Calculated properties

When Mg6SeTe5 in C2/m, monoclinic is calculated with DFT (PBEsol) (remark: doubtful), the CBM effective mass is 0.22 m_0.
When GeSe2Sn in Pm, monoclinic (+0.75% uniaxial strain parallel to [010]) is calculated with rev-vdW-DF2 (remark: doubtful), the CBM effective mass is 0.24 m_0.
We ran DFT (PBEsol) on BiO6Pb2Ta in C2/m, monoclinic and found that its CBM effective mass is 0.43 m_0.
When GaInS2 in P3m1, trigonal (fixed InGaSe2 cell) is calculated with PBEsol+D3(BJ), the CBM effective mass is 0.20 m_0.
When SrZrO3 in Cmcm (+5.4% shear strain between [100] and [001]) is calculated with DFT (PBEsol), the CBM effective mass is 0.61 m_0.
When FeSi-type RuSi in P213 is calculated with DFT (PBEsol) (remark: doubtful: the gap is so narrow that the bands may be inverted), the CBM effective mass is 0.93 m_0.
We ran DFT (PBEsol) on Al3AsGa2Sb4 in Cm, monoclinic and found that its CBM effective mass is 0.05 m_0.
We ran HISS on C12H12N2Te2 in P-1, triclinic and found that its CBM effective mass is 1.12 m_0.
We ran DFT-LDA on fcc Ar in Fm-3m, cubic and found that its CBM effective mass is 0.60 m_0. When Ar (Fm-3m) is measured, the electron mass is 0.5 m_e (solid, from Wannier series of Xe impurity, impurity exciton spectra).
When Br2ISc in C2/m, monoclinic (biaxial ε∥ = -2.4%, (001) plane) is calculated with r²SCAN+D3(BJ), the CBM effective mass is 1.15 m_0.
We ran DFT-LDA on C3S2 in Cmce, orthorhombic and found that its CBM effective mass is 1.37 m_0.
When O8PSc2V in I-4m2, tetragonal is calculated with DFT (PBEsol), the CBM effective mass is 1.56 m_0.
When Xe in Im-3m, cubic is calculated with rVV10, the CBM effective mass is 0.36 m_0.
We ran rev-vdW-DF2 on W2MoSe6 in P-6m2 (at 1 GPa) and found that its CBM effective mass is 0.53 m_0.
When Ag3F7Zn2 in I4/mmm, tetragonal (at 4 GPa) is calculated with optB88-vdW, the CBM effective mass is 0.40 m_0.
We ran r2SCAN meta-GGA on Ge2Hf2NiPt in R3m, rhombohedral (remark: doubtful: two programs disagree under PBEsol) and found that its CBM effective mass is 0.72 m_0.
We ran DFT (PBEsol) on AgCuO4Sb2 in P1, triclinic (remark: doubtful: it relaxed to a cell whose proportions differ from the given one's by over 8%) and found that its CBM effective mass is 0.54 m_0.
When Na2Sb2Th in P-3m1, trigonal ([1-100]–[11-20] shear strain: +0.75%) is calculated with HISS (remark: doubtful), the CBM effective mass is 0.58 m_0.
We ran r²SCAN+rVV10 on HgMg4Te5 in R3m and found that its CBM effective mass is 0.13 m_0.
We ran r2SCAN meta-GGA on AgCaITe in R-3m, rhombohedral and found that its CBM effective mass is 0.30 m_0.
When C14H24Si2 in C2/m, monoclinic is calculated with HISS (remark: doubtful), the CBM effective mass is 2.20 m_0.
We ran r2SCAN meta-GGA on Pb2HgSnS4 in R-3m and found that its CBM effective mass is 0.25 m_0.
We ran mBJ on Cu2Se2TeTi in Imm2, orthorhombic (remark: doubtful) and found that its CBM effective mass is 1.26 m_0.
We ran MS2 on Hg2PbSiP4 in I-4 (remark: doubtful: the gap is so narrow that the bands may be inverted) and found that its CBM effective mass is 0.02 m_0.
When beta-BeO (biaxial ε∥ = +2%, (100) plane) is calculated with r2SCAN meta-GGA, the CBM effective mass is 0.56 m_0.
When Al3InPSb3 in R3m, rhombohedral is calculated with r2SCAN meta-GGA, the CBM effective mass is 0.11 m_0.
When CsNaS2Zn in C2/c, monoclinic (uniaxial [100] strain of +3%, laterally clamped) is calculated with HSE06 hybrid DFT, the CBM effective mass is 0.27 m_0.
We ran r2SCAN meta-GGA on monoclinic O3Y2 ((010) in-plane biaxial strain of +4.5%, no out-of-plane cell relaxation) and found that its CBM effective mass is 1.19 m_0.
We ran r²SCAN+D3(BJ) on C28H26Sn2 in P-1, triclinic (remark: doubtful: two programs disagree under rVV10) and found that its CBM effective mass is 2.35 m_0.
We ran r²SCAN+D3(BJ) on β-O2Te in Pbca, orthorhombic (uniaxial [001] strain of +1.6%, laterally clamped) and found that its CBM effective mass is 0.53 m_0.
We ran TASK on AgAlCd2Se4 in I-42m, tetragonal and found that its CBM effective mass is 0.18 m_0.
We ran rVV10 on C18H16N2O4 in P-1, triclinic (remark: doubtful) and found that its CBM effective mass is 2.89 m_0.